Computed values

Formula & Space group & Theory & Result \\
\hline
PdMgCa & No. 62 & DFT (r2SCAN) & D_calc 4.23 g/cm^3; energy relative to competing phases -23 meV/atom; cohesive energy per atom 3.23 eV per atom; N(EF) 0.40 per eV per atom \\
Cu3LuS4 & No. 160 & DFT (r2SCAN) & D_calc 5.69 g/cm^3; cohesive energy per atom 4.27 eV per atom; N(EF) 0.356 per eV per atom \\